Simulation summary

NiCp2 adsorbed on Ni/Si-terminated NiSi(111) precovered with 2.6 Si per nm², 1.54 nm² cell / r2SCAN+rVV10//rev-vdW-DF2 (remark: the same calculation in rev-vdW-DF2 missed its lab check on clean surfaces) / adsorption energy (negative values indicate binding): -1.49 eV / adsorption energy relative to that on the clean surface (positive = destabilized): 0.27 eV
bare C54-TiSi2(001), tetraisopropoxohafnium adsorbed, 1.57 nm² cell, gas at 10 Pa / transition-state theory on rev-vdW-DF2//r2SCAN+rVV10 (remark: not checked against measurements; includes a rearrangement of the surface; the slab has a lower form) / log10(equilibrium coverage) of the molecularly adsorbed species at 250 °C, as a fraction of sites and with reactions neglected: 0.0
W(CO)5 + NH3 → WH(NH2)(CO)5 (gas phase, oxidative addition) / CCSD(T)//ωB97X-D3(BJ) (remark: the same calculation in ωB97M-V missed its lab check on transition metals' reaction enthalpies) / heat of reaction ΔH at 298 K: -2.8 kJ/mol
amorphous-phase HfF4, reaction Hf* + 4 F* + 4 SiI4(g) → Hf vacancy + HfI4(g) + 4 SiFI3(g) at a top Hf atom (originally bonded to 6 F), lateral cell area of 1.39 nm² / r2SCAN+rVV10 (remark: this method missed its lab check on which materials etch; one site of one small amorphous model) / overall ΔE per removed atom: 2.02 eV